MACE-MPA-0 (machine-learned potential) run on A-type Y2O3 finished: compression modulus = 143 GPa; vs observed: Y2O3 (Ia-3): bulk modulus = 145 GPa
rigid-ion Morse (force field) run on Zn2SnGeO6 in R3 finished: compression modulus = 165 GPa
MACE-MPA-0 (machine-learned potential) run on Sc5Al2N7 in R-3m finished: compression modulus = 214 GPa
PBE+D3(BJ) run on ordered ScTe0.5Se0.5 in P3m1 finished: compression modulus = 50 GPa
DFT-PBE run on Mg-Pb compound MgPb3 in Pm-3m finished: compression modulus = 39 GPa
DFT-PBE run on Li-La-Al compound Li2LaAl in Fm-3m finished: compression modulus = 40 GPa
MACE-MPA-0 (machine-learned potential) run on Hf2ZrNbO8 (hafnium zirconium niobium oxide) in C222 finished: compression modulus = 148 GPa
PET-OMat-S+D3(BJ) (machine-learned potential) run on ordered ZrS1.5Se0.5 in P3m1 finished: compression modulus = 40 GPa